Ir2PdMgO6 in Cmmm; r2SCAN meta-GGA; average iridium spin moment with its induced spin polarisation included 0.84 Bohr magnetons
Ba2LuTaO6 in Fm-3m; r2SCAN meta-GGA; hydrostatic bulk modulus 157 GPa
Sn4Cu4Tb3 in Immm; r2SCAN meta-GGA; Bader volume averaged over Tb sites 18.1 Å³; Bader volume averaged over Cu sites 16.3 Å³; Bader volume averaged over Sn sites 26.7 Å³
MnFe2Ru in I4/mmm; r2SCAN meta-GGA; nearest-neighbour Fe–Fe distance 2.60 Å; minimum Mn–Ru interatomic distance 2.60 Å
Ac3PmCs4S8 in R-3m; r²SCAN+rVV10; valence-band separation Ev1 − Ev2 0.00 eV
C10H18FNO3 in P21; r²SCAN+rVV10; electric field gradient Vzz at N -9.95 ×10²¹ V/m²; EFG asymmetry parameter η at the N site 0.08; magnitude of e²qQ/h at the N site 4.92 MHz; highest zero-field quadrupole resonance frequency of the N nuclei 3.79 MHz; electric field gradient Vzz at F 27.4 ×10²¹ V/m²; EFG asymmetry parameter η at the F site 0.01
CoHoGe in Pnma; r2SCAN meta-GGA; shear elastic modulus 61.0 GPa; Young modulus 148 GPa; Poisson coefficient 0.21; volumetric mass density 9.46 g/cc; hydrostatic bulk modulus 85.6 GPa; universal anisotropic index 0.37
GaPd2BaSb in P4/nmm; r2SCAN meta-GGA; maximum ρλ over the transport axes 20.2 ×10⁻¹⁶ Ω m²